Computed values

| Compound | Method | Remark | log10 of the thermal desorption rate constant k_des in s⁻¹ at 200 °C | log10 of the thermal desorption rate constant k_des in s⁻¹ at 300 °C | log10 of the thermal desorption rate constant k_des in s⁻¹ at 400 °C |
|---|---|---|---|---|---|
| SiH2Br2 adsorbed on Mo(111) | detailed balance with unit sticking on rev-vdW-DF2 | this method missed its lab check on binding energies; some starts fell apart, so it may be short-lived | 7.2 | 8.7 | 9.7 |